Ba4SrAu2O8 [I4/mmm, no. 139] | SevenNet-l3i5+D3(BJ) (machine-learned potential) (remark: doubtful: the cell and its end members may not have kept one structure) | Ba5Au2O8–Sr5Au2O8 mixing energy (I4/mmm endmembers as reference): 29.42 meV per atom
BaSr4Au2O8 [I4/mmm, no. 139] | DFT (LDA) (remark: doubtful: it includes the strain energy of another functional's geometry) | Ba5Au2O8–Sr5Au2O8 mixing energy (I4/mmm endmembers as reference): -8.989 meV per atom